Ti–Tc pair (neutral atoms, isolated), energies in the center-of-mass system, collision at zero impact parameter, lowest state found
functional: scalar-relativistic Hartree-Fock
remark: not checked against measurements
distance of closest approach r$_{0}$ at E = 10 eV: 1.508 Å
distance of closest approach r$_{0}$ at E = 30 eV: 1.254 Å
distance of closest approach r$_{0}$ at E = 100 eV: 1.010 Å
distance of closest approach r$_{0}$ at E = 300 eV: 0.802 Å
distance of closest approach r$_{0}$ at E = 1000 eV: 0.585 Å
distance of closest approach r$_{0}$ at E = 3000 eV: 0.4022 Å

dried a-SiO$_{2}$ with strained, exposed Si sites and 1.4 free OH/nm², reaction RuO4 → RuO3* + O* (opening one of the surface's Si-O bonds), surface cell area 1.45 nm², p = 10 Pa
functional: transition-state theory on rev-vdW-DF2//r2SCAN+rVV10
remark: this method missed its lab check on sticking probabilities; a higher saddle may lie on the way; an unconfirmed saddle; one patch of a glass that a learned potential made; the product can fall back, so it assumes a further step that takes 1 s; the slab has a lower form; with estimated vibrations
log10(net TOF / s⁻¹) at 150 °C, without competing reactions: -12.8
log10(net TOF / s⁻¹) at 250 °C, without competing reactions: -12.8
log10(net TOF / s⁻¹) at 350 °C, without competing reactions: -12.8
log10(net TOF / s⁻¹) at 450 °C, without competing reactions: -12.8

the gas-phase abstraction SiH2(CH3)2 + OH → SiH(CH3)2 + H2O
functional: PW6B95-D3(BJ)//ωB97X-D3(BJ)
remark: the same calculation in ωB97M-V missed its lab check on activation energies
activation enthalpy at 298 K relative to the separated reactants on the doublet surface: -9.2 kJ/mol

clean CoSi$_{2}$(111) with the surface stacking sequence Si/Co/Si, surface Si atom (bonded to 3 Co and 2 Si, and to N of the adsorbate; level with the adsorbate-free surface's top heavy atom; one of 2 alike) beside intact adsorbed SiH(NMe2)3, adsorbed at a surface density of 0.91 × 10¹⁴ per cm²
functional: RPBE ΔSCF on r2SCAN+rVV10 geometries
remark: its lab check passed, but had no case like this; at best metastable, as a reacted form is lower
Si 2p3/2 BE (vs. E$_{F}$, one-point calibration to experiment): 99.48 eV
silicon 2p3/2 core-electron binding energy shift (ΔCEBE) from the same level in the substrate: -0.01 eV

gaseous Zr(SiCl3)Cl3⁻, doublet, anion of: trichloro(trichlorosilyl)zirconium
functional: ωB97X-D3(BJ)
minimum Hirshfeld spin population on a terminal Cl atom bonded to the central Zr: 0.03
max Hirshfeld ρ$_{spin}$ (one lone Cl on the central Zr): 0.06

RuAl (space group Pm-3m), free-standing 0.44 nm diameter [111] nanowire, 6 atoms per repeat, as Al3Ru3
functional: r2SCAN meta-GGA
remark: this method missed its lab check on elements' work functions; magnetic here, unlike the bulk, perhaps spuriously
WF: 4.67 eV

gas-phase dissociative electron attachment e⁻ + APTES → CH3CH2OSi(OCH2CH3)CH2CH2CH2NH2 + OEt⁻, parent molecule: (3-aminopropyl)triethoxysilane
functional: B2GP-PLYP-D3(BJ)//ωB97X-D3(BJ)
remark: not checked against measurements
thermodynamic threshold (T = 0 K): 3.56 eV

beta-Si3N4 (space group P63/m), Sb on Si's site, net spin 1 μB at charge 0 and 0 μB at charge -1, in a metastable form at charge 0
functional: HISS
remark: it has rearranged away from the named sites; one charge is never the lowest (negative U); such values missed their lab check
vertical emission energy for radiative capture of an electron by the defect in charge state 0: 3.32 eV
vertical absorption energy for exciting an electron from the defect at charge -1 to the conduction band: 5.35 eV
vertical emission energy for radiative hole capture at charge state -1: 1.27 eV
vertical valence-band-to-defect transition energy, initial charge 0: 3.31 eV

diffusion of the interstitial N along the Σ5 (210)[001] symmetric tilt grain boundary in L12 Al3Sc
functional: DFT (PBEsol)
remark: not checked against measurements
ΔE$_{seg}$ (reference: same defect in bulk Al$_{3}$Sc, negative = segregation favored): -0.63 eV

gaseous GeN, name: germanium mononitride
functional: ωB97M-V//ωB97X-D3(BJ)
N 2p weight in the excess-electron MO of the relaxed anion: 64 %
Ge 4p weight in the excess-electron MO of the relaxed anion: 30 %
rms radius of the added electron's orbital at the anion equilibrium geometry: 1.5 Å

3C polytype of SiC (F-43m) with gallium substituting for 3.7% of the carbon at a dopant density of 1.8×10²¹ cm⁻³, periodic neutral impurities, r2SCAN lattice of the undoped host, spin-orbit coupling neglected
functional: r2SCAN meta-GGA
remark: not checked against measurements; the valence band edge is ill-defined
calculated mean energy of the second-lowest majority-spin impurity band in the gap (above the valence band edge): 1.07 eV
calculated bottom of the second-lowest majority-spin impurity band in the gap (above the valence band edge): 0.70 eV
calculated top of the second-lowest majority-spin impurity band in the gap (above the valence band edge): 1.44 eV
filling of the second-lowest majority-spin impurity band in the gap: 95 %
share on Ga of the second-lowest majority-spin impurity band in the gap: 30 %
contribution of the neighbors of Ga to the second-lowest majority-spin impurity band in the gap: 24 %

amorphous Ga$_{2}$O$_{3}$, O atom (bonded to 3 Ga; 2.86 Å from the defect) at an O vacancy (charge 0; the missing O was bonded to 3 Ga; nearest metals Ga at 1.5 Å, Ga at 1.7 Å, Ga at 2.2 Å, Ga at 3.3 Å and Ga at 3.5 Å)
functional: r2SCAN meta-GGA
remark: not checked against measurements; a learned potential made the glass; with the core hole its sign may differ
initial-state chemical shift of the O 1s binding energy from its mean in the defect-free film: -0.03 eV
initial-state O 1s core-level shift (CLS) from the same atom's binding energy in the pristine structure: -0.06 eV